First-principles data

low quartz (silicon(IV) oxide), tin dopant on a silicon site adjacent to a germanium dopant on a silicon site (Sn_Si–Ge_Si), charge -1, spin 1/2, about C1 symmetry, nucleus: O with 1 Si at 1.61 Å and 1 Ge at 1.75 Å, 3.33 Å from the atom with the most spin / PBEsol on HSE06 geometries (remark: a lower, rearranged state exists) / a_iso(¹⁷O): -39.1 MHz / anisotropic part b of the ¹⁷O hyperfine interaction (A∥ = a_iso + 2b): -1.82 MHz / ¹⁷O quadrupole coupling constant: -6.18 MHz / atomic spin population (Voronoi partitioning): 0.035 electrons
indium monoarsenide (InAs) (F-43m), [210] tensile deformation with full transverse and shear relaxation / r²SCAN / relative change in volume ΔV/V_0 under 15% tensile strain: 5.2 % / relative change in volume ΔV/V_0 under 17.5% tensile strain: 5.6 % / relative change in volume ΔV/V_0 under 20% tensile strain: 5.9 % / relative change in volume ΔV/V_0 under 22.5% tensile strain: 5.5 % / relative change in volume ΔV/V_0 under 24% tensile strain: 4.8 % / relative change in volume ΔV/V_0 under 25% tensile strain: 4.3 %
α-aluminum(III) oxide (R-3c), calcium dopant on an aluminum site adjacent to a carbon dopant on an oxygen site (Ca_Al–C_O), charge -1, spin 1, about C1 symmetry, nucleus: Ca with 5 O at 2.07 to 2.34 Å and 1 C at 2.34 Å, part of the defect, 2.34 Å from the atom with the most spin / DD-PBE0 on HSE06 geometries (remark: the isotropic part lacks core polarization) / a_iso for calcium-43: -16.6 MHz / anisotropic ⁴³Ca hyperfine constant b (A∥ = a + 2b): -3.09 MHz
vanadium aluminium carbide (V2AlC) (P6_3/mmc), additional atom of tungsten, in an Al site, the original Al pushed off it / r²SCAN / local magnetic moment on W: 0 μ_B / relaxation volume ΔV_rel: 17.6 Å³ / nearest W–Al separation: 2.57 Å / nearest W–V separation: 2.72 Å
substitutional Cl on an Mo site at the coincidence interface between tetragonal MoSi2(110) and Ru(0001), solute replaces Mo, solute–interface distance 1.3 Å, concentration 1 atom per 1.24 nm², surface meshes matched 7:19, azimuthal rotation 4.2°, epitaxial strains in Ru of 1.6% and 1.3% / r²SCAN (remark: not checked against measurements; an idealized interface, with no sites tried inside the Ru) / energy change on moving the solute from a substitutional site in bulk MoSi2 to the segregation site: -3.14 eV
amorphous mixed oxide of indium, gallium and zinc in the atomic proportions 10:1:1, In atom (bonded to 5 O; 3.65 Å from the defect) at interstitial H (charge -1; as H on metal; nearest metals In at 1.8 Å, Zn at 2.2 Å, In at 2.8 Å, In at 3.2 Å and In at 3.2 Å) / HSE06 on r²SCAN geometries (remark: such values missed their lab check, which had only other elements; a learned potential made the glass; usually not the lowest form at this charge; includes a lasting rearrangement of the glass) / ¹¹⁵In quadrupolar coupling constant C_Q: 340 MHz
interstitial O near SiO2 on polar GaN faces, 0.2 Å into the GaN from interface 1, the Ga face, (0001), of GaN against SiO2, bonded to 4 Ga at charge +2, bonded to 3 Ga at charge -2, Fermi level at the VBM of GaN, against O2 molecules / HISS (remark: one site in one model; includes a wider rearrangement of the stack; the defect moves or rebonds away from this site; its depth differs with its charge; not checked against measurements) / ΔH_f (q = +2): -3.19 eV / ΔH_f (q = +1): -1.77 eV
Y-decorated bcc Mo Σ3(110) twist GB, on the Mo site under the strongest compression, 1 solute/0.84 nm² / r²SCAN (remark: this method missed its lab check) / segregation energy ΔE_seg from a bulk Mo substitutional site (negative if bound): 0.21 eV
reaction SiH4* → SiH3* + H* on Si-terminated PtSi(011) (axes b < a < c) precovered with 17.7 Pt per nm², cell cross-section 1.58 nm^2 / harmonic transition-state theory on optB88-vdW//rev-vdW-DF2 (remark: the same calculation in rev-vdW-DF2 missed its lab check on clean surfaces' barriers; the saddle has no imaginary mode on a rigid slab) / log10 of the reaction probability per incident gas molecule at 300 °C: -0.6
amorphous mixed oxide of indium, gallium and zinc in the atomic proportions 3:1:1, O atom (bonded to 2 In and 2 Ga; 3.66 Å from the defect) at an O vacancy with one H 3.6 Å away (charge -1; as H on metal; the missing O was bonded to 3 In; the metals nearest to the vacant site are Ga at 1.7 Å, In at 1.7 Å, In at 2.3 Å, In at 3.1 Å and In at 3.1 Å) / HSE06 on r²SCAN geometries (remark: such values missed their lab check; a learned potential made the glass; it may ionize in a larger cell; metals trap two of the electrons, and in HSE06 such forms are almost never as stable as charge +1) / oxygen-17 quadrupolar coupling C_Q: -3.23 MHz
hexagonal lanthanum sesquioxide (P-3m1), strontium dopant on a lanthanum site adjacent to a nitrogen dopant on an oxygen site (Sr_La–N_O), charge +3, at a 4-fold site of O, C1 but nearly Cs symmetry, local vibrational mode: the highest of 3 / r²SCAN (remark: its lab check passed, but had no case like this) / vibrational frequency in the harmonic approximation: 1084 1/cm / harmonic wavenumber after ¹⁴N → ¹⁵N isotopic substitution at the defect N atom: 1063 1/cm
dipalladium silicide (Pd2Si) (P-62m), interstitial rhenium diffusion / optB86b-vdW on r²SCAN geometries / m_Re at the TS: 0 μ_B
rhombohedral yttrium oxide fluoride, nitrogen dopant on an oxygen site (N_O) / r²SCAN with HSE06 band edges (remark: such peaks were too low in GaN; this method missed its lab check on levels) / emission peak energy for radiative electron capture in charge state 0: 2.91 eV
AlN (F-43m), in tension along [111], other stresses relaxed / r²SCAN / E_strain at tensile strain ε = 15%: 262.9 meV atom⁻¹ / E_strain at tensile strain ε = 16.2%: 297.1 meV atom⁻¹ / E_strain at tensile strain ε = 17.5%: 330.2 meV atom⁻¹
TiF4 + Si → TiF3 + SiF (all species adsorbed on Si/Ti-terminated Ti5Si3(0001)) / r²SCAN+rVV10//rev-vdW-DF2 (remark: the same calculation in rev-vdW-DF2 missed its lab check; run without spin, with rev-vdW-DF2's change with spin added; the program warned about an electronic state; a lower path, on which other bonds change too, may exist) / reaction barrier referenced to the separately adsorbed reactants: 1.54 eV
gaseous Rh(CH3O)2F4 / r²SCAN-D4//ωB97X-D3(BJ) (remark: the doublet is spin-contaminated, so the true gap may be twice this) / energy of the doublet relative to the quartet: 18.8 kJ/mol
the reaction CH3OH* → CH3* + OH* on Si-terminated Mo5Si3(110) / RPBE//rev-vdW-DF2 (remark: not checked against measurements) / energy of reaction with all species adsorbed separately: -1.35 eV
hafnium zirconate (HfZrO4) (Pc), platinum dopant on a hafnium site (Pt_Hf), polar orthorhombic phase, Hf and Zr in alternate (001) planes, charge +1, spin 1/2, about C1 symmetry, nucleus: Pt with 6 O at 1.92 to 2.06 Å, part of the defect, 1.92 Å from the atom with the most spin / PBEsol on HSE06 geometries (remark: transition-metal guests' couplings missed their lab check; much of the isotropic part may be the PAW potential's error; the orbital term is left out, and may be large) / average of the three principal values of the ¹⁹⁵Pt hyperfine tensor: -461 MHz
hydroxylated wurtzite ZnO(0001), with 5.6 bridging OH per nm², surface Zn atom (bonded to 3 O, and to O of the adsorbate; 1.3 Å below the adsorbate-free surface's top heavy atom) beside intact adsorbed CO, coverage 0.92 per nm² / HSE06 ΔSCF on r²SCAN+rVV10 geometries (remark: the slab has an unscreened polarization field; the slab's own field lowers the top's lines by roughly 0.2 eV against the substrate's; its calibration, in a metal, may not carry over; a bond of the surface opens) / Zn 2p3/2 binding energy (referenced to the vacuum level of the adsorbate-free surface, calibrated to one measured line): 1024.45 eV
gas-phase dissociative electron attachment e⁻ + Co(MeCp)(chd) → Co(chd)⁻ + MeCp, chd: 1,3-cyclohexadiene / ωB97M-V//ωB97X-D3(BJ) (remark: not checked against measurements; the double hybrid and the other functionals disagree; a ground state's spin is unsure) / thermochemical threshold at 0 K: 3.68 eV
hafnium(IV) oxide (HfO2) (Pca2_1), tantalum dopant on a hafnium site adjacent to an aluminum dopant on a hafnium site (Ta_Hf–Al_Hf), lowest-energy configuration for each charge state / r²SCAN (remark: the supercell may bias an open shell's anisotropy; not checked against measurements) / formation energy shift per percent of tensile biaxial (001) strain, q = -1, at E_F = E_V: 61 meV/% / slope of defect formation energy vs. tensile strain, uniaxial stress along [100], charge -1, Fermi level at the valence band edge: 10 meV/%
amorphous mixed oxide of indium, gallium and zinc in the atomic proportions 1:4:1, 12 non-hydroxyl O atoms (those within 4 Å of the defect) at interstitial H (charge -1; as a hydroxyl; nearest metals Ga at 2.3 Å, Zn at 2.6 Å, Ga at 2.6 Å, In at 2.8 Å and Zn at 2.9 Å) / r²SCAN (remark: not checked against measurements; a learned potential made the glass; metals trap two of the electrons, and in HSE06 such forms are almost never as stable as charge +1; includes a lasting rearrangement of the glass; without the cell's charged background, about 0.2 eV higher per unit of positive charge) / average initial-state O 1s BE shift vs. the same atoms in the defect-free cell: -0.14 eV
carborundum (SiC) (F-43m), Si-site Ga at the 30° C-core Shockley partial, Burgers vector 1/6⟨112⟩, line along ⟨110⟩, glide plane (111), core structure: glide set, with its core atoms paired along the line, one defect per 12.3 Å of line / r²SCAN (remark: not checked against measurements) / ε(0/-1) − E_VBM,bulk at the core: 0.59 eV / 0/-1 charge-state transition energy in the bulk crystal, away from the dislocation, referenced to the bulk valence band edge: 0.17 eV
ZrSiO4 (I41/amd), La on Zr's site next to La on Zr's site, charge -1, spin 1/2, about Cs symmetry, nucleus: La with 8 O at 2.29 to 2.53 Å, part of the defect, 2.41 Å from the atom with the most spin / PBEsol on HSE06 geometries (remark: the isotropic part lacks core polarization) / isotropic HFCC for lanthanum-139: -25.3 MHz / axial component T of the ¹³⁹La A-tensor (A∥ = a_iso + 2T): 45.3 MHz